First-principles data

## the gas-phase reaction NbCl5(NH3) → NbCl5 + NH3
a collision-limit estimate on CCSD(T)//PBE0-D3(BJ) results
remark: not checked against measurements
log10 of an upper bound on the high-pressure rate constant in s⁻¹ (200 °C): 5.1
log10 of an upper bound on the high-pressure rate constant in s⁻¹ (300 °C): 7.1
log10 of an upper bound on the high-pressure rate constant in s⁻¹ (400 °C): 8.6

## gas-phase reaction Mn(allyl)2 → Mn(allyl) + allyl
a collision-limit estimate on CCSD(T)//PBE0-D3(BJ) results
remark: not checked against measurements; a ground state's spin is unsure; a large T1 diagnostic; the program warned about an electronic state
log10 of an upper bound on the high-pressure rate constant in s⁻¹ (300 °C): 0.4

## gas-phase reaction [Ca(Me-amd)2]2 → 2 Ca(Me-amd)2, Me-amd: N,N'-dimethylacetamidinato
a collision-limit estimate on PBE0-D3(BJ) results
remark: not checked against measurements
log10 of an upper bound on the high-pressure rate constant in s⁻¹ (200 °C): -0.7
log10 of an upper bound on the high-pressure rate constant in s⁻¹ (300 °C): 2.7
log10 of an upper bound on the high-pressure rate constant in s⁻¹ (400 °C): 5.1

## gas-phase reaction Ca(Me-amd)2 → Ca(Me-amd) + Me-amd, Me-amd: N,N'-dimethylacetamidinato
a collision-limit estimate on ωB97M(2)//PBE0-D3(BJ) results
remark: not checked against measurements
log10 of an upper bound on the high-pressure rate constant in s⁻¹ (200 °C): -25.5
log10 of an upper bound on the high-pressure rate constant in s⁻¹ (300 °C): -17.4
log10 of an upper bound on the high-pressure rate constant in s⁻¹ (400 °C): -11.7